First-principles data

Formula  System  Method  Remark  Energy of the initial state relative to the neutral dangling bond alone, H2 in the gas and an electron at the conduction edge of Si0.75Ge0.25 [eV]  Energy of the final state relative to the neutral dangling bond alone, H2 in the gas and an electron at the conduction edge of Si0.75Ge0.25 [eV]
Si dangling bond (Ge, O, Si back bonds) near the interface in HfO2/SiO2/Si0.75Ge0.25(001) strained to match Si  0.6 Å into the Si0.75Ge0.25 from interface 1, the upper (001) face of Si0.75Ge0.25 against SiO2, total charge -1, reaction: Si-H + H in a bond of the channel → bare Si + H2  HSE06  one path at one site in one model; the bonds that change differ from those named; an end point may not be fully relaxed; this method missed its lab check  0.93  -0.02